Relaxed structures from a DFT study of interstitial Pt in MgZnO2 (Pmc21)

They can include metastable forms and reference structures, such as a clean host or a free molecule. Learned potentials proposed many of the starting structures, and made any amorphous part.

A periodic cell (Mg40O80PtZn40, charge +1, atomic moments summing to 1 μB), relaxed in r2SCAN with forces of up to 0.14 eV/Å left:
161
Lattice="13.0582 0 0 6.5291 5.614 -10.3053 6.5291 11.228 5.1527" pbc="T T T"
Mg 9.751 10.154 -7.799
Mg 6.578 4.681 -7.653
Mg 9.816 4.668 -7.743
Mg 13.045 4.658 -7.748
Zn 8.154 7.452 -7.727
Zn 11.436 7.494 -7.742
Zn 14.68 7.492 -7.728
Zn 17.945 7.482 -7.709
Mg 13.041 10.324 -7.698
Mg 16.314 10.266 -7.727
Mg 19.574 10.253 -7.738
Mg 16.284 4.692 -7.648
O 14.669 9.374 -7.16
O 6.521 6.545 -7.104
O 9.806 6.533 -7.137
O 13.048 6.526 -7.149
O 16.311 6.561 -7.1
O 21.191 9.328 -7.15
O 11.414 9.381 -7.135
O 17.943 9.368 -7.15
O 16.391 12.134 -7.113
O 19.581 12.13 -7.129
O 22.634 11.984 -6.899
O 13.355 12.086 -6.836
Zn 4.92 3.723 -5.194
Zn 11.408 3.739 -5.155
Zn 14.659 3.744 -5.161
Mg 9.79 6.559 -5.167
Mg 13.037 6.556 -5.183
Zn 14.701 9.338 -5.184
Zn 8.183 9.36 -5.165
Zn 17.963 9.365 -5.164
Mg 19.626 12.184 -5.156
Zn 17.962 14.971 -5.161
Zn 8.188 3.742 -5.121
Mg 6.532 6.589 -5.142
Mg 16.325 6.578 -5.126
Zn 11.422 9.342 -5.144
Mg 16.377 12.184 -5.149
Zn 14.721 14.977 -5.113
Zn 21.205 14.971 -5.136
Mg 9.819 12.162 -4.973
Zn 24.477 15.181 -4.872
Mg 13.233 12.071 -4.848
O 16.338 4.662 -4.653
O 11.531 13.129 -4.665
O 6.528 4.693 -4.592
O 13.042 4.69 -4.566
O 8.174 7.479 -4.574
O 11.415 7.457 -4.574
O 14.664 7.463 -4.615
O 17.961 7.491 -4.576
O 16.317 10.313 -4.562
O 19.606 10.313 -4.569
O 18.001 13.091 -4.56
O 16.352 15.945 -4.564
O 19.582 15.935 -4.566
O 9.798 4.701 -4.527
O 13.067 10.202 -4.452
O 9.809 10.277 -4.486
O 14.804 13.124 -4.467
O 21.24 13.102 -4.53
O 13.141 15.97 -4.46
O 22.781 15.974 -4.471
Mg 16.324 4.598 -2.694
Zn 14.62 7.487 -2.653
Zn 4.914 1.862 -2.607
Zn 8.163 1.871 -2.568
Zn 14.727 1.897 -2.601
Mg 6.527 4.648 -2.623
Mg 13.034 4.644 -2.603
Mg 9.782 4.662 -2.559
Zn 8.166 7.489 -2.599
Zn 11.396 7.465 -2.596
Zn 17.96 7.491 -2.595
Mg 16.325 10.265 -2.599
Mg 19.604 10.276 -2.607
Zn 11.458 13.101 -2.563
Zn 17.974 13.091 -2.571
Zn 11.422 1.879 -2.549
Mg 9.798 10.231 -2.531
Mg 13.062 10.196 -2.495
Zn 14.782 13.12 -2.49
Zn 21.208 13.105 -2.548
O 16.283 6.49 -2.208
O 11.433 14.982 -2.055
O 4.896 3.749 -2.035
O 8.144 3.755 -1.991
O 11.409 3.759 -1.975
O 14.687 3.773 -2.034
O 6.538 6.517 -2.034
O 9.773 6.533 -1.96
O 13.028 6.513 -2.003
O 14.726 9.334 -1.97
O 8.149 9.358 -1.964
O 17.968 9.381 -2.027
O 9.827 12.144 -2.025
O 13.089 12.128 -2.038
O 19.6 12.131 -1.965
O 17.955 14.97 -1.989
O 21.192 14.976 -1.987
O 11.417 9.329 -1.943
O 16.369 12.111 -1.926
O 14.73 14.992 -1.95
Mg 16.125 6.446 -0.305
Mg 6.556 6.555 -0.08
Zn 17.968 9.462 -0.065
Mg 3.275 0.976 -0.009
Mg 6.522 0.967 -0.002
Mg 9.767 0.985 0.008
Mg 13.067 0.978 0.022
Zn 11.381 3.734 0.009
Zn 14.626 3.704 -0.049
Zn 4.894 3.758 -0.041
Zn 8.121 3.759 0.006
Mg 12.967 6.532 -0.044
Mg 9.764 6.566 0.002
Zn 11.418 9.346 0.036
Zn 14.713 9.348 0.013
Zn 8.148 9.357 0.016
Mg 9.804 12.179 -0.028
Mg 13.084 12.17 -0.031
Mg 16.341 12.17 0.044
Mg 19.591 12.201 -0.004
O 17.897 7.478 0.179
O 3.208 4.65 0.512
O 14.602 7.437 0.495
O 11.448 13.072 0.541
O 1.642 1.86 0.592
O 4.899 1.889 0.576
O 8.142 1.886 0.586
O 11.416 1.851 0.599
O 6.496 4.737 0.623
O 9.76 4.701 0.605
O 13.026 4.678 0.591
O 8.13 7.474 0.615
O 11.387 7.466 0.596
O 9.781 10.314 0.602
O 13.071 10.305 0.589
O 16.34 10.291 0.649
O 19.582 10.328 0.63
O 14.698 13.078 0.584
O 17.966 13.089 0.611
O 21.237 13.082 0.562
Pt 17.092 7.113 1.917
Zn 14.555 7.524 2.5
Zn 8.287 7.49 2.583
Zn 11.447 7.49 2.578
Mg 16.364 10.249 2.626
Mg 9.808 10.284 2.58
Mg 13.071 10.291 2.571
Mg 19.666 10.412 2.586
O 11.44 9.373 3.148
O 8.161 9.374 3.185
O 14.696 9.358 3.168
O 16.315 12.144 3.185
O 9.809 12.155 3.166
O 13.058 12.15 3.175
O 19.628 12.241 3.204
O 18.072 9.662 3.412
Zn 5.597 7.881 3.535

A periodic cell (Mg40O80PtZn40, charge +3, atomic moments summing to 1 μB), relaxed in r2SCAN with forces of up to 0.21 eV/Å left:
161
Lattice="13.0582 0 0 6.5291 5.614 -10.3053 6.5291 11.228 5.1527" pbc="T T T"
Mg 6.569 4.647 -7.817
Mg 16.282 4.648 -7.817
Zn 8.186 7.498 -7.752
Zn 14.659 7.496 -7.754
Mg 9.817 4.696 -7.692
Mg 13.034 4.693 -7.693
Zn 11.426 7.507 -7.732
Zn 17.953 7.497 -7.724
Mg 9.795 10.258 -7.739
Mg 13.055 10.257 -7.74
Mg 16.312 10.273 -7.737
Mg 19.594 10.273 -7.736
O 6.538 6.509 -7.231
O 16.31 6.51 -7.232
O 14.688 9.359 -7.162
O 17.953 9.365 -7.189
O 21.219 9.361 -7.161
O 9.796 6.558 -7.111
O 13.053 6.554 -7.111
O 11.425 9.378 -7.126
O 13.061 12.129 -7.115
O 16.335 12.131 -7.137
O 19.571 12.131 -7.135
O 22.848 12.13 -7.112
Zn 4.9 3.742 -5.249
Zn 8.161 3.769 -5.19
Zn 14.696 3.769 -5.189
Zn 11.424 3.891 -5.161
Mg 6.54 6.549 -5.232
Mg 16.315 6.549 -5.232
Zn 8.155 9.34 -5.177
Zn 14.693 9.339 -5.178
Zn 17.953 9.329 -5.194
Mg 16.343 12.144 -5.176
Mg 19.567 12.146 -5.175
Zn 17.952 14.988 -5.173
Mg 9.786 6.618 -5.141
Mg 13.067 6.616 -5.142
Zn 11.422 9.353 -5.136
Mg 9.781 12.108 -5.145
Mg 13.072 12.107 -5.147
Zn 20.981 14.85 -5.027
Zn 14.93 14.851 -5.027
Zn 24.484 14.83 -4.873
O 13.103 15.909 -4.757
O 22.807 15.91 -4.756
O 17.956 7.434 -4.661
O 6.518 4.68 -4.611
O 16.338 4.68 -4.612
O 8.13 7.471 -4.567
O 14.723 7.469 -4.568
O 16.332 10.284 -4.594
O 19.575 10.285 -4.594
O 17.954 13.107 -4.602
O 9.774 4.728 -4.544
O 13.079 4.725 -4.544
O 11.427 7.474 -4.539
O 9.774 10.262 -4.516
O 13.075 10.261 -4.518
O 11.427 12.973 -4.521
O 14.697 13.017 -4.548
O 21.214 13.016 -4.546
O 16.376 15.98 -4.499
O 19.533 15.977 -4.501
Zn 17.96 7.413 -2.681
Zn 4.901 1.874 -2.597
Zn 8.14 1.875 -2.624
Zn 14.712 1.874 -2.62
Zn 11.424 2.272 -2.553
Mg 6.527 4.64 -2.625
Mg 16.327 4.641 -2.625
Mg 9.742 4.788 -2.568
Mg 13.113 4.786 -2.568
Zn 8.119 7.528 -2.579
Zn 11.43 7.522 -2.556
Zn 14.738 7.528 -2.581
Mg 16.337 10.271 -2.64
Mg 19.572 10.273 -2.64
Zn 14.687 13.064 -2.569
Zn 17.953 13.128 -2.633
Zn 21.225 13.065 -2.566
Mg 9.77 10.251 -2.546
Mg 13.081 10.25 -2.547
Zn 11.428 13.01 -2.519
O 11.426 14.977 -2.157
O 17.955 9.318 -2.1
O 4.898 3.743 -2.014
O 8.188 3.732 -2.018
O 14.668 3.732 -2.016
O 6.525 6.507 -2
O 16.333 6.508 -2.001
O 9.763 6.628 -1.954
O 13.094 6.626 -1.954
O 11.425 9.4 -1.959
O 16.349 12.141 -2.029
O 19.561 12.143 -2.029
O 14.706 14.972 -2.042
O 17.954 14.978 -1.959
O 21.205 14.972 -2.041
O 11.427 3.998 -1.931
O 8.102 9.402 -1.921
O 14.748 9.402 -1.921
O 9.775 12.129 -1.949
O 13.079 12.128 -1.949
Zn 17.953 9.187 -0.187
Mg 16.303 12.265 -0.108
Mg 19.606 12.267 -0.107
Mg 3.28 0.986 -0.011
Mg 6.513 0.984 -0.012
Zn 4.895 3.757 -0.02
Zn 8.152 3.771 -0.015
Zn 14.699 3.771 -0.012
Mg 6.534 6.542 -0.032
Mg 16.318 6.543 -0.033
Mg 9.778 6.634 0.016
Mg 13.074 6.633 0.016
Zn 8.135 9.375 0.05
Zn 11.422 9.382 0.011
Mg 9.789 12.189 0.011
Mg 13.063 12.188 0.01
Mg 9.813 1.047 0.057
Mg 13.038 1.047 0.057
Zn 11.426 3.877 0.082
Zn 14.706 9.374 0.05
O 1.635 1.876 0.544
O 8.158 1.876 0.543
O 4.897 1.885 0.583
O 11.425 1.949 0.555
O 3.266 4.694 0.595
O 6.526 4.692 0.594
O 9.756 4.75 0.595
O 13.094 4.75 0.596
O 17.956 7.433 0.581
O 8.114 7.513 0.601
O 11.426 7.51 0.601
O 14.738 7.512 0.602
O 9.756 10.323 0.613
O 13.089 10.324 0.614
O 16.511 10.395 0.609
O 19.395 10.397 0.608
O 11.427 13.103 0.559
O 14.708 13.105 0.568
O 21.203 13.105 0.571
O 17.954 13.17 0.596
Pt 17.953 11.123 1.873
Zn 4.895 7.387 2.546
Zn 8.171 7.429 2.574
Zn 14.678 7.426 2.577
Zn 11.424 7.493 2.588
Mg 9.812 10.27 2.568
Mg 13.038 10.269 2.569
O 16.468 12.058 3.13
O 19.439 12.059 3.131
O 11.424 9.382 3.165
O 9.77 12.145 3.163
O 13.085 12.144 3.163
O 17.954 9.237 3.323
O 8.315 9.266 3.275
O 14.535 9.265 3.275
Mg 6.652 10.089 3.449
Mg 16.198 10.087 3.45

A periodic cell (Mg16O32PtZn16, charge +4), relaxed in r2SCAN with forces of up to 0.25 eV/Å left:
65
Lattice="-6.5291 5.614 5.1527 -6.5291 5.614 -5.1527 -6.5291 -5.614 5.1527" pbc="T T T"
Mg -6.522 4.593 -2.706
O -8.158 3.718 -2.089
O -9.756 6.437 -2.079
O -4.889 3.752 -1.987
Zn -8.154 3.609 -0.174
Mg -9.864 6.576 -0.154
Mg -9.794 0.943 -0.009
Mg -6.524 0.942 -0.011
Mg -3.24 0.951 0.001
Zn -11.536 3.697 -0.033
Zn -4.768 3.697 -0.039
Zn -11.291 9.306 0.071
O -13.011 10.27 0.428
O -11.437 1.859 0.525
O -4.88 1.861 0.522
O -8.158 1.852 0.561
O -13.013 4.747 0.618
O -11.394 7.444 0.609
O -9.643 4.754 0.768
O -6.675 4.757 0.771
Pt -8.155 5.626 1.87
Mg -3.264 -1.021 2.444
Zn -14.688 1.849 2.512
Zn -11.497 1.81 2.507
Zn -8.161 1.846 2.511
Zn -4.824 1.811 2.506
Zn -11.466 7.489 2.545
Mg -9.834 -0.812 2.619
Mg -6.482 -0.813 2.622
Mg -16.255 4.656 2.579
Mg -13.12 4.655 2.578
Zn -14.687 7.415 2.56
Mg -10.076 4.454 2.889
Mg -6.241 4.458 2.884
O -13.093 0.822 3.076
O -8.159 3.913 3.06
O -9.648 6.472 3.084
O -4.895 -1.859 3.168
O -9.812 1.061 3.18
O -6.508 1.061 3.177
O -11.666 3.604 3.249
O -4.652 3.605 3.247
O -14.688 3.684 3.205
O -16.343 6.515 3.181
O -13.032 6.514 3.18
O -8.158 -1.561 3.276
Mg -12.983 0.963 5.002
Mg -6.523 1.005 5.148
Zn -14.687 3.85 5.143
Mg -6.548 -4.663 5.154
Mg -9.795 1.006 5.151
Zn -11.554 3.691 5.226
Zn -8.156 3.729 5.198
Zn -8.154 -1.767 5.261
O -8.159 -3.699 5.649
O -9.833 4.656 5.577
O -8.158 1.883 5.726
O -9.825 -0.867 5.77
O -14.69 1.705 5.833
O -11.453 1.829 5.764
O -16.282 4.708 5.824
O -13.091 4.708 5.826
Zn -11.377 1.88 7.7
Zn -14.691 2.303 7.953
O -13.197 0.86 8.239

A periodic cell (Mg16O32PtZn16, charge +4), relaxed in r2SCAN with forces of up to 0.61 eV/Å left:
65
Lattice="-6.5291 5.614 5.1527 -6.5291 5.614 -5.1527 -6.5291 -5.614 5.1527" pbc="T T T"
Mg -6.565 4.57 -2.596
O -8.336 3.626 -2.092
O -9.78 6.484 -2.06
O -4.96 3.684 -1.955
Pt -9.773 2.78 -0.908
Mg -3.248 1.035 -0.107
Mg -9.783 6.486 -0.104
Mg -6.548 0.957 -0.028
Zn -4.831 3.704 0.015
Zn -11.392 9.244 0.022
O -11.236 1.92 0.353
O -8.32 1.917 0.393
O -9.778 4.463 0.447
O -4.91 1.836 0.559
O -11.401 7.352 0.551
O -13.026 10.289 0.56
Zn -11.653 3.787 0.711
Zn -7.9 3.812 0.658
O -13.204 4.774 0.697
O -6.338 4.772 0.688
Mg -9.791 0.706 0.837
Zn -14.53 7.414 2.247
Mg -3.237 -0.854 2.254
Zn -14.727 1.892 2.527
Zn -4.834 1.893 2.528
Zn -11.439 7.443 2.52
Mg -6.451 -1.049 2.563
Mg -16.301 4.703 2.621
Mg -9.77 -1.238 2.685
Mg -13.185 4.714 2.683
Mg -9.774 4.688 2.691
Mg -6.36 4.707 2.668
Zn -8.052 1.822 2.783
O -9.771 0.828 2.917
Zn -11.492 1.808 2.876
O -11.465 3.739 2.924
O -8.082 3.748 2.919
O -4.668 -2 3.033
O -16.299 6.756 3.038
O -13.104 0.843 3.08
O -6.46 0.842 3.074
O -9.779 6.557 3.088
O -8.054 -1.935 3.204
O -14.729 3.727 3.208
O -4.815 3.73 3.208
O -13.086 6.568 3.172
Mg -13.089 0.907 5.047
Mg -9.76 0.891 5.01
Mg -6.471 0.911 5.042
Zn -11.458 3.795 5.045
Zn -8.087 3.789 5.026
Mg -6.475 -4.653 5.106
Zn -8.189 -1.906 5.176
Zn -14.677 3.619 5.174
O -11.41 1.865 5.42
O -9.772 4.704 5.445
O -8.133 1.874 5.451
O -8.112 -3.778 5.709
O -14.688 1.729 5.706
O -13.051 4.668 5.721
O -9.776 -0.888 5.771
O -16.296 4.457 5.882
Zn -11.533 1.788 7.383
Zn -14.648 1.825 7.675
O -12.988 0.951 8.302

A periodic cell (Mg40O80PtZn40, charge +2), relaxed in r2SCAN with forces of up to 0.16 eV/Å left:
161
Lattice="13.0582 0 0 6.5291 5.614 -10.3053 6.5291 11.228 5.1527" pbc="T T T"
Mg 6.506 4.639 -7.764
Mg 13.044 4.637 -7.774
Mg 16.269 10.304 -7.758
Mg 9.777 4.655 -7.723
Mg 16.301 4.657 -7.72
Zn 8.151 7.484 -7.747
Zn 11.392 7.493 -7.729
Zn 14.654 7.497 -7.716
Zn 17.935 7.49 -7.727
Mg 19.568 10.264 -7.745
Mg 12.885 10.357 -7.742
Mg 9.722 10.2 -7.487
O 14.57 9.436 -7.289
O 6.512 6.511 -7.202
O 13.025 6.512 -7.199
O 17.902 9.399 -7.21
O 19.634 12.146 -7.159
O 16.327 12.169 -7.17
O 9.772 6.528 -7.132
O 16.288 6.548 -7.147
O 13.032 12.196 -7.084
O 11.402 9.328 -7.031
O 21.116 9.32 -7.042
O 22.832 12.12 -6.928
Mg 6.565 6.552 -5.252
Zn 14.633 9.413 -5.294
Zn 4.87 3.764 -5.163
Zn 8.131 3.765 -5.169
Zn 11.415 3.757 -5.168
Zn 14.693 3.794 -5.155
Mg 13.007 6.549 -5.244
Mg 9.789 6.574 -5.168
Mg 16.316 6.603 -5.162
Zn 17.937 9.417 -5.244
Mg 16.312 12.209 -5.2
Mg 19.588 12.174 -5.169
Zn 21.221 14.931 -5.171
Zn 8.104 9.341 -5.073
Zn 11.43 9.337 -5.057
Mg 13.051 12.177 -5.105
Zn 24.461 14.947 -5.134
Zn 14.684 14.964 -5.146
Zn 17.936 14.954 -5.148
Mg 9.778 12.159 -4.983
O 14.624 7.528 -4.74
O 18.006 7.52 -4.747
O 6.508 4.713 -4.56
O 9.774 4.698 -4.57
O 13.04 4.713 -4.557
O 16.319 4.731 -4.572
O 8.155 7.447 -4.554
O 16.273 10.318 -4.625
O 14.69 13.081 -4.564
O 17.951 13.066 -4.583
O 13.035 15.9 -4.582
O 19.593 15.892 -4.599
O 22.828 15.898 -4.553
O 11.423 7.441 -4.535
O 9.767 10.26 -4.487
O 13.075 10.301 -4.486
O 19.528 10.317 -4.507
O 11.429 13.082 -4.517
O 21.185 13.083 -4.525
O 16.315 15.894 -4.539
Zn 14.55 7.453 -2.816
Zn 18.134 7.478 -2.839
Mg 16.294 10.344 -2.677
Zn 4.864 1.878 -2.6
Zn 8.131 1.865 -2.601
Zn 11.413 1.89 -2.561
Zn 14.695 1.896 -2.566
Mg 6.5 4.672 -2.6
Mg 9.788 4.69 -2.613
Mg 13.039 4.66 -2.593
Mg 16.308 4.753 -2.595
Zn 8.217 7.491 -2.587
Zn 11.44 7.467 -2.556
Zn 14.67 13.112 -2.585
Zn 17.951 13.106 -2.599
Mg 9.787 10.245 -2.519
Mg 13.107 10.231 -2.519
Mg 19.535 10.272 -2.548
Zn 11.433 13.081 -2.532
Zn 21.188 13.095 -2.542
O 16.344 6.716 -2.379
O 4.859 3.775 -2.018
O 8.137 3.78 -1.995
O 11.398 3.779 -1.987
O 14.695 3.801 -2.001
O 9.811 6.538 -1.95
O 13.09 6.532 -1.963
O 6.558 6.55 -2.016
O 8.113 9.362 -1.959
O 11.453 9.351 -1.964
O 9.777 12.132 -1.976
O 16.31 12.154 -1.986
O 11.409 14.972 -1.997
O 14.667 14.98 -1.998
O 17.945 14.976 -2.001
O 21.196 14.979 -1.991
O 17.827 9.319 -1.933
O 13.079 12.104 -1.946
O 19.549 12.132 -1.934
O 14.817 9.256 -1.845
Mg 16.395 8.035 -0.944
Zn 4.764 3.572 -0.092
Zn 8.465 3.578 -0.124
Mg 6.523 6.773 -0.085
Mg 3.234 0.91 0.009
Mg 6.524 0.925 -0.001
Mg 9.789 0.913 0.014
Mg 13.011 0.939 0.022
Zn 14.57 3.648 -0.048
Zn 11.446 3.754 -0.003
Mg 9.863 6.61 0.013
Mg 13.237 6.554 0.001
Zn 11.409 9.34 0.021
Zn 8.2 9.376 0.025
Mg 9.786 12.203 -0.002
Mg 13.032 12.217 0.015
Mg 16.303 12.258 -0.022
Mg 19.621 12.296 0.024
Zn 18.079 9.753 0.069
Zn 14.61 9.498 0.159
O 15.086 7.336 0.525
O 18.004 7.842 0.467
O 1.596 1.797 0.581
O 4.893 1.787 0.591
O 8.146 1.857 0.576
O 11.384 1.878 0.576
O 9.786 4.734 0.583
O 13.05 4.705 0.597
Pt 16.957 6.109 0.634
O 8.194 7.484 0.59
O 11.56 7.462 0.574
O 9.817 10.326 0.608
O 16.302 10.364 0.6
O 11.41 13.11 0.578
O 14.667 13.11 0.585
O 17.943 13.103 0.602
O 21.252 13.15 0.603
O 5.737 5.132 0.692
O 13.011 10.34 0.663
O 19.713 10.442 0.671
O 3.113 4.284 0.843
Zn 14.771 7.447 2.612
Zn 8.141 7.499 2.592
Zn 11.46 7.481 2.572
Mg 9.791 10.282 2.585
Mg 13.029 10.286 2.648
Mg 16.321 10.305 2.6
Zn 4.84 7.498 2.705
Mg 6.55 10.314 2.651
O 14.691 9.35 3.103
O 8.168 9.373 3.171
O 11.409 9.355 3.166
O 17.948 9.394 3.158
O 9.785 12.153 3.188
O 13.038 12.172 3.182
O 16.293 12.174 3.194
O 19.577 12.194 3.201

A periodic cell (Mg16O32PtZn16, charge +2), relaxed in r2SCAN with forces of up to 0.13 eV/Å left:
65
Lattice="-6.5291 5.614 5.1527 -6.5291 5.614 -5.1527 -6.5291 -5.614 5.1527" pbc="T T T"
Mg -6.484 4.78 -2.571
O -4.962 3.725 -1.972
O -8.155 3.924 -2.037
O -9.772 6.606 -1.878
Zn -8.154 3.788 -0.05
Mg -3.235 0.997 -0.023
Zn -11.361 3.734 -0.011
Zn -4.951 3.729 -0.009
Zn -11.451 9.342 0.047
Mg -9.797 6.593 0.088
O -8.157 1.806 0.174
Mg -9.973 0.859 0.363
Mg -6.34 0.86 0.357
O -13.009 4.709 0.555
O -9.766 4.695 0.603
O -6.543 4.695 0.603
O -11.483 7.446 0.643
O -13.065 10.356 0.614
O -11.524 1.92 0.69
O -4.788 1.917 0.691
Zn -14.685 7.969 2.141
Mg -12.84 4.55 2.488
Mg -3.297 -0.835 2.581
Zn -14.686 1.837 2.603
Zn -11.451 1.871 2.646
Zn -4.862 1.864 2.646
Mg -9.771 4.677 2.562
Mg -6.54 4.674 2.563
Zn -11.426 7.464 2.623
Mg -9.79 -1.088 2.676
Mg -6.52 -1.091 2.674
Zn -8.155 1.865 2.783
O -9.778 0.86 3.04
O -6.534 0.857 3.042
O -8.156 3.739 3.087
O -14.686 4.034 3.061
O -4.818 -1.895 3.177
O -11.299 3.687 3.227
O -5.013 3.681 3.227
O -9.763 6.535 3.168
O -8.155 -1.917 3.265
O -13.069 0.995 3.272
O -16.711 6.206 3.538
O -12.666 6.216 3.53
Pt -14.687 6.113 3.669
Zn -8.156 3.915 5.046
Mg -6.547 -4.616 5.128
Mg -9.818 0.924 5.055
Mg -6.493 0.925 5.056
Zn -8.156 -1.857 5.235
Mg -13.042 0.979 5.238
Zn -11.39 3.725 5.199
Zn -14.683 3.755 5.227
O -8.156 1.9 5.488
O -9.833 -0.905 5.708
O -14.684 1.886 5.74
O -8.156 -3.731 5.815
O -11.356 1.831 5.794
O -9.776 4.74 5.766
O -16.34 4.565 5.889
O -13.027 4.567 5.887
Mg -10.002 -1.071 7.64
Zn -14.685 1.868 7.724
Zn -11.41 1.841 7.772
O -13.077 0.92 8.319

A periodic cell (Mg40O80PtZn40, charge +2), relaxed in r2SCAN with forces of up to 0.22 eV/Å left:
161
Lattice="13.0582 0 0 6.5291 5.614 -10.3053 6.5291 11.228 5.1527" pbc="T T T"
Mg 9.791 4.645 -7.754
Mg 13.061 4.644 -7.753
Zn 8.198 7.41 -7.75
Zn 17.948 7.451 -7.781
Mg 16.115 10.151 -7.832
Mg 19.789 10.15 -7.831
Mg 6.515 4.695 -7.733
Mg 16.335 4.694 -7.732
Zn 14.644 7.413 -7.748
Zn 11.423 7.486 -7.728
Mg 9.822 10.263 -7.713
Mg 13.025 10.265 -7.713
O 17.951 9.656 -7.223
O 9.815 6.49 -7.138
O 13.03 6.489 -7.136
O 6.499 6.585 -7.128
O 16.342 6.584 -7.126
O 11.424 9.349 -7.124
O 14.59 9.255 -7.131
O 21.314 9.254 -7.133
O 13.031 12.14 -7.114
O 22.877 12.139 -7.114
O 15.928 11.826 -6.778
O 19.98 11.825 -6.779
Pt 17.955 11.721 -6.63
Zn 4.899 3.764 -5.152
Zn 11.429 3.758 -5.17
Mg 6.527 6.589 -5.151
Mg 9.803 6.564 -5.168
Mg 13.05 6.565 -5.167
Zn 8.181 9.326 -5.158
Zn 14.666 9.33 -5.156
Mg 9.825 12.196 -5.151
Mg 13.027 12.196 -5.151
Zn 17.952 15.013 -5.171
Zn 24.48 14.991 -5.155
Zn 8.147 3.778 -5.139
Zn 14.709 3.776 -5.139
Mg 16.323 6.589 -5.149
Zn 11.421 9.362 -5.14
Zn 14.654 15.01 -5.143
Zn 21.251 15.01 -5.141
Zn 17.952 9.38 -5.039
O 17.956 13.026 -4.976
Mg 16.12 12.111 -4.799
Mg 19.792 12.109 -4.8
O 9.808 4.687 -4.579
O 13.049 4.687 -4.578
O 8.172 7.451 -4.569
O 11.426 7.477 -4.587
O 14.68 7.454 -4.567
O 17.954 7.495 -4.568
O 9.78 10.327 -4.558
O 13.065 10.327 -4.559
O 16.324 15.921 -4.575
O 19.582 15.921 -4.574
O 13.038 15.979 -4.554
O 22.867 15.98 -4.553
O 6.521 4.724 -4.548
O 16.333 4.723 -4.547
O 11.426 13.12 -4.548
O 14.576 13.17 -4.463
O 21.334 13.17 -4.463
O 16.288 10.205 -4.41
O 19.619 10.203 -4.411
Zn 11.426 1.867 -2.654
Zn 4.893 1.925 -2.557
Zn 8.18 1.903 -2.6
Zn 14.67 1.903 -2.601
Mg 6.525 4.688 -2.577
Mg 9.8 4.658 -2.61
Mg 13.052 4.657 -2.61
Mg 16.326 4.687 -2.576
Zn 8.167 7.474 -2.595
Zn 11.428 7.483 -2.608
Zn 14.684 7.477 -2.592
Zn 17.954 7.461 -2.551
Mg 9.787 10.279 -2.598
Mg 13.066 10.281 -2.6
Zn 11.431 13.114 -2.567
Mg 16.302 10.179 -2.462
Mg 19.611 10.177 -2.463
Zn 14.589 13.154 -2.489
Zn 21.329 13.151 -2.488
Zn 17.96 13.059 -2.351
O 11.428 9.377 -2.055
O 16.298 12.131 -2.07
O 19.619 12.129 -2.07
O 17.955 14.94 -2.056
O 11.425 3.737 -2.032
O 4.896 3.797 -1.975
O 8.162 3.776 -2.022
O 14.689 3.775 -2.021
O 9.801 6.524 -2.017
O 13.052 6.522 -2.017
O 11.425 15.002 -1.989
O 14.677 15.03 -1.975
O 21.232 15.027 -1.976
O 6.541 6.551 -1.949
O 16.309 6.551 -1.949
O 8.214 9.333 -1.934
O 14.64 9.336 -1.933
O 17.956 9.334 -1.922
O 9.83 12.126 -1.931
O 13.031 12.127 -1.93
Zn 8.116 3.73 -0.051
Mg 13.087 6.55 -0.074
Mg 9.769 6.552 -0.075
Zn 11.434 9.483 -0.127
Mg 3.264 0.977 0.005
Mg 6.526 0.977 0.006
Mg 9.803 0.991 -0.042
Mg 13.045 0.991 -0.043
Zn 14.733 3.732 -0.048
Zn 4.898 3.762 0.009
Zn 11.422 3.785 -0.048
Mg 6.543 6.576 0.028
Mg 16.313 6.575 0.028
Zn 8.203 9.334 0.039
Zn 14.66 9.335 0.041
Mg 9.815 12.198 0.029
Mg 13.043 12.2 0.03
Mg 16.291 12.169 -0.028
Mg 19.624 12.166 -0.028
Zn 17.956 9.338 0.06
O 11.429 7.502 0.417
O 17.958 13.065 0.476
O 1.62 1.864 0.573
O 4.895 1.874 0.588
O 8.171 1.863 0.573
O 11.424 1.918 0.583
O 3.258 4.702 0.619
O 6.536 4.703 0.619
O 9.763 4.7 0.55
O 13.084 4.698 0.551
O 17.956 7.464 0.608
O 9.819 10.316 0.632
O 13.044 10.318 0.634
O 16.303 10.307 0.585
O 19.613 10.304 0.583
O 11.428 13.117 0.611
O 14.692 13.103 0.556
O 21.224 13.1 0.555
O 8.203 7.455 0.659
O 14.653 7.455 0.658
Zn 11.431 7.982 2.191
Zn 4.896 7.491 2.59
Zn 8.126 7.478 2.64
Zn 14.724 7.478 2.64
Mg 6.528 10.277 2.564
Mg 16.323 10.278 2.566
Mg 9.74 10.381 2.593
Mg 13.114 10.384 2.594
O 16.331 12.158 3.138
O 19.578 12.157 3.137
O 8.171 9.368 3.168
O 14.681 9.368 3.17
O 17.955 9.38 3.155
O 11.427 9.553 3.151
O 9.775 12.219 3.188
O 13.073 12.222 3.189
